First-principles data

CuMnO3 (space group P-1)
functional: r2SCAN+U
spontaneous magnetization: 0.48 T

Na3Mg2NpO6 (space group C2/m)
functional: r2SCAN+U
spontaneous magnetization: 0.16 T

KCo(HCO2)3 (space group C2/c)
functional: r2SCAN+U
spontaneous magnetization: 0.21 T

EuZn2PN4 (space group I-42m)
functional: r2SCAN meta-GGA
spontaneous magnetization: 0.75 T
spin polarization of the density of states at the Fermi level: 99 %

Mg2NiO3 (space group P-3m1)
functional: r2SCAN+U
spontaneous magnetization: 0.42 T

Co2Ni3Ir (space group C2/m)
functional: r2SCAN meta-GGA
spontaneous magnetization: 1.16 T
spin polarization of the density of states at the Fermi level: -57 %

CsTlPuTe3 (space group P21/m)
functional: r2SCAN+rVV10
spontaneous magnetization: 0.22 T
spin polarization of the density of states at the Fermi level: 79 %

Ba6AuN (space group P-31m)
functional: r2SCAN+rVV10
spontaneous magnetization: 0.046 T
spin polarization of the density of states at the Fermi level: 26 %

Y11Mg9Pt4 (space group Cmmm)
functional: r2SCAN meta-GGA
spontaneous magnetization: 0.017 T
spin polarization of the density of states at the Fermi level: -1 %

W3MnB4 (space group Pmm2)
functional: r2SCAN meta-GGA
spontaneous magnetization: 0.39 T
spin polarization of the density of states at the Fermi level: -10 %

K2AmP4O12 (space group I-4)
functional: r2SCAN meta-GGA
spontaneous magnetization: 0.29 T

CsLiNpBr5 (space group P-1)
functional: r2SCAN+rVV10
spontaneous magnetization: 0.17 T

La6Si2Sb (space group Immm)
functional: r2SCAN meta-GGA
spontaneous magnetization: 0.10 T
spin polarization of the density of states at the Fermi level: 26 %

Cs2NbF6 (space group Cmcm)
functional: r2SCAN meta-GGA
spontaneous magnetization: 0.067 T

LiCr(PO4)(OH) (space group P-1)
functional: r2SCAN+U
spontaneous magnetization: 0.41 T

MnGe (space group P63/mmc)
functional: r2SCAN meta-GGA
spontaneous magnetization: 1.10 T
spin polarization of the density of states at the Fermi level: 25 %
lab value: MnGe (B20, P213): saturation moment per atom 0.95 μB (in a saturating field, 5 K, approximate; field-induced technical saturation above about 13 T, helimagnet, magnetization curves)